{"formula": "a-InGaZnO (In:Ga:Zn = 1:4:1)", "case": "Ga atom (bonded to 5 O; 3.50 Å from the defect) at interstitial H (charge +1; as a hydroxyl; nearest metals Ga at 2.4 Å, Zn at 2.5 Å, Ga at 3.1 Å, Ga at 3.2 Å and Ga at 3.3 Å)", "xc": "LAK on r²SCAN geometries", "remark": "such values missed their lab check; a learned potential made the glass; includes a lasting rearrangement of the glass; the sign means little, as η is near 1", "quadrupole coupling C_Q of ⁷¹Ga [MHz]": -6.7}
{"formula": "amorphous In-Ga-Zn oxide (In:Ga:Zn = 1:1:4)", "case": "Ga atom (with a share of the trapped electrons; neighbours O at 1.92, 1.93 and 1.94 Å; nearest metal Zn at 2.49 Å; 1.62 Å from the defect) at an O vacancy holding one H (charge -1; as H on metal; the missing O was bonded to 1 Ga and 2 Zn; nearest metals Ga at 1.6 Å, Zn at 1.7 Å, Zn at 2.3 Å, Zn at 3.1 Å and Zn at 3.2 Å)", "xc": "LAK on r²SCAN geometries", "remark": "such values missed their lab check; a learned potential made the glass; metals trap two of the electrons, and in HSE06 such forms are almost never as stable as charge +1", "quadrupole coupling C_Q of ⁷¹Ga [MHz]": -25.1, "field-gradient asymmetry η": 0.32}